DFT results

compound & space group & system & theory & remark & result \\
\hline
Fe2AsBr & R-3m & - & AM05 & - & mean density of states in a window of roughly ±0.2 eV centred on E$_{F}$ 1.420 states/eV per atom; mean carrier speed at the Fermi energy 1.713 10⁵ m/s; spin polarization near the Fermi level -61.11 %; largest atomic spin magnetic moment 1.986 Bohr magnetons \\
TiS$_{2}$ & P-3m1 & - & LDA & - & mean density of states in a window of roughly ±0.2 eV centred on E$_{F}$ 0.210 states/eV per atom; mean carrier speed at the Fermi energy 3.583 10⁵ m/s; G$_{Hill}$ 38.87 GPa; isotropic Young's modulus in the Voigt–Reuss–Hill (VRH) scheme 93.22 GPa; ν (Hill average) 0.199 \\
LuGe2 & Cmmm & -1% biaxial strain in the (100) plane & PBEsol & - & mean density of states in a window of roughly ±0.2 eV centred on E$_{F}$ 0.329 states/eV per atom; ΔE vs. the undeformed cell 1.606 meV atom⁻¹; average in-plane stress (tensile positive) -1.418 GPa \\
ReRu & P3m1 & biaxially strained by -1.5% in the (0001) plane & WC & - & mean density of states in a window of roughly ±0.2 eV centred on E$_{F}$ 0.749 states/eV per atom \\
YbTiWO$_{6}$ & P4mm & - & PBEsol & - & mean density of states in a window of roughly ±0.2 eV centred on E$_{F}$ 0.777 states/eV per atom \\
Cu$_{2}$IrGa & Fm-3m & - & PBE & - & mean density of states in a window of roughly ±0.2 eV centred on E$_{F}$ 0.450 states/eV per atom; mean carrier speed at the Fermi energy 6.817 10⁵ m/s \\
PtNiSi$_{2}$ & Pmn2$_{1}$ & biaxially strained by +1.6% in the (100) plane & revPBE & - & mean density of states in a window of roughly ±0.2 eV centred on E$_{F}$ 0.321 states/eV per atom \\
TiNbN$_{2}$ & C2/m & uniaxial strain ε = +0.75% along [010] & PBEsol & - & mean density of states in a window of roughly ±0.2 eV centred on E$_{F}$ 0.406 states/eV per atom; ΔE vs. the undeformed cell 0.644 meV atom⁻¹; axial stress under uniaxial loading (tensile positive) 2.975 GPa \\
SrPbRu2O6 & I-42m & - & PBE & - & mean density of states in a window of roughly ±0.2 eV centred on E$_{F}$ 0.487 states/eV per atom; spin polarization near the Fermi level -33.29 %; largest atomic spin magnetic moment 0.965 Bohr magnetons \\
IrNi2AgAl4 & P4/mmm & - & PBE & - & mean density of states in a window of roughly ±0.2 eV centred on E$_{F}$ 0.425 states/eV per atom \\
Ni$_{2}$PdSn & Fm-3m & - & rSCAN & - & mean density of states in a window of roughly ±0.2 eV centred on E$_{F}$ 0.561 states/eV per atom; mean carrier speed at the Fermi energy 6.026 10⁵ m/s \\
Sr$_{2}$MgWSe$_{6}$ & I4/m & - & vdW-DF-C09 & doubtful & mean density of states in a window of roughly ±0.2 eV centred on E$_{F}$ 0.302 states/eV per atom \\
ZrNiSi2 & P4/mmm & - & PBE & - & mean density of states in a window of roughly ±0.2 eV centred on E$_{F}$ 0.492 states/eV per atom; mean carrier speed at the Fermi energy 4.720 10⁵ m/s \\
Ti3NbN4 & Cmmm & - & optB88-vdW & - & mean density of states in a window of roughly ±0.2 eV centred on E$_{F}$ 0.426 states/eV per atom \\
Ni$_{2}$Ga & P6$_{3}$/mmc & - & PBE & doubtful & mean density of states in a window of roughly ±0.2 eV centred on E$_{F}$ 0.480 states/eV per atom \\
HfTiB2 & P21/m & +1% biaxial strain in the (001) plane, other dimensions held & PBEsol & - & mean density of states in a window of roughly ±0.2 eV centred on E$_{F}$ 0.523 states/eV per atom \\
Li$_{2}$SrGa$_{2}$ & I4/mmm & - & PBE & - & mean density of states in a window of roughly ±0.2 eV centred on E$_{F}$ 0.310 states/eV per atom \\
SrZrSe$_{3}$ & P6$_{3}$/mmc & - & PBEsol & doubtful & mean density of states in a window of roughly ±0.2 eV centred on E$_{F}$ 0.275 states/eV per atom \\
CePd2Ga2 & P4/nmm & -0.75% biaxial strain in the (110) plane & PBEsol & doubtful: the average over energy may be far from the value at the Fermi level itself, and can even change the other way & mean density of states in a window of roughly ±0.2 eV centred on E$_{F}$ 1.599 states/eV per atom \\
In$_{2}$Au$_{3}$Sb$_{5}$ & R3m & - & revTPSS & - & mean density of states in a window of roughly ±0.2 eV centred on E$_{F}$ 0.578 states/eV per atom \\
ZrTa$_{2}$ & I4/mmm & uniaxial strain ε = -3% along [001] & PBE & - & mean density of states in a window of roughly ±0.2 eV centred on E$_{F}$ 1.350 states/eV per atom; mean carrier speed at the Fermi energy 3.544 10⁵ m/s; ΔE vs. the undeformed cell 7.741 meV atom⁻¹; axial stress under uniaxial loading (tensile positive) -4.123 GPa \\
CaV$_{2}$As$_{2}$ & P-3m1 & - & LDA & - & mean density of states in a window of roughly ±0.2 eV centred on E$_{F}$ 0.454 states/eV per atom \\
ordered Ge$_{0.5}$SiSn$_{0.5}$C & Imm2 & - & LDA & - & mean density of states in a window of roughly ±0.2 eV centred on E$_{F}$ 0.245 states/eV per atom \\
Ni$_{4}$CuIn$_{5}$ & P4/m & - & TPSS & - & mean density of states in a window of roughly ±0.2 eV centred on E$_{F}$ 0.365 states/eV per atom \\